{"compound": "Cs3Pb4Cl12", "space_group": "Im-3", "method": "r2SCAN+rVV10", "ΔEf [eV atom⁻¹]": -1.7}
{"compound": "rhombohedral CH3O4PZn", "space_group": "R-3", "method": "r2SCAN+rVV10", "ΔEf [eV atom⁻¹]": -1.3}
{"compound": "trigonal TlBaYBr6", "space_group": "P-31c", "method": "r2SCAN+rVV10", "ΔEf [eV atom⁻¹]": -2.0}
{"compound": "Fr2RbZrOF5", "space_group": "I4mm", "method": "r²SCAN", "ΔEf [eV atom⁻¹]": -3.3}
{"compound": "tetragonal TaCuZn2", "space_group": "P4mm", "method": "r²SCAN", "ΔEf [eV atom⁻¹]": 0.0}
{"compound": "monoclinic Sr2ZnMoO6", "space_group": "P21/c", "method": "r²SCAN", "ΔEf [eV atom⁻¹]": -2.6}
{"compound": "Ag5GaTe6", "space_group": "C2/m", "method": "r2SCAN+rVV10", "ΔEf [eV atom⁻¹]": -0.1}
{"compound": "tetragonal Ca2Cu3ZnSn4", "space_group": "P-4m2", "method": "r²SCAN", "ΔEf [eV atom⁻¹]": -0.3}
{"compound": "rhombohedral MgCu5", "space_group": "R32", "method": "r²SCAN", "ΔEf [eV atom⁻¹]": 0.0}
{"compound": "orthorhombic Mn2NiPd6", "space_group": "Fmmm", "method": "r²SCAN", "ΔEf [eV atom⁻¹]": -0.3}
{"compound": "monoclinic Ti2PdAu2", "space_group": "C2/m", "method": "r²SCAN", "ΔEf [eV atom⁻¹]": -0.5}
{"compound": "cubic NaIrPbH6", "space_group": "F-43m", "method": "r²SCAN", "ΔEf [eV atom⁻¹]": -0.2}
{"compound": "monoclinic SrZn2Si2", "space_group": "P21/m", "method": "r²SCAN", "ΔEf [eV atom⁻¹]": -0.3}
{"compound": "monoclinic Rb3TbEr2S6", "space_group": "C2/m", "method": "r2SCAN+rVV10", "ΔEf [eV atom⁻¹]": -2.2}
{"compound": "tetragonal Y2Pt4CuGe3", "space_group": "P-4m2", "method": "r²SCAN", "ΔEf [eV atom⁻¹]": -0.9}
{"compound": "RuAl8", "space_group": "I4/mmm", "method": "r²SCAN", "ΔEf [eV atom⁻¹]": -0.2}